Calculated properties

SnPbSe2 [P4/mmm] by AM05 (remark: doubtful: the cell and its end members may not have kept one structure) => ΔH_mix relative to PbSe (Fm3̄m) and SnSe (Fm3̄m) 7.746 meV/atom
Pb₃Se₄Sn [Pm3̄m, cubic] by r²SCAN => ΔH_mix relative to PbSe (Fm3̄m) and SnSe (Fm3̄m) 5.729 meV/atom
PbSe₄Sn₃ [Pm3̄m, cubic] by PET-OMAD-S (machine-learned potential) => ΔH_mix relative to PbSe (Fm3̄m) and SnSe (Fm3̄m) 3.383 meV/atom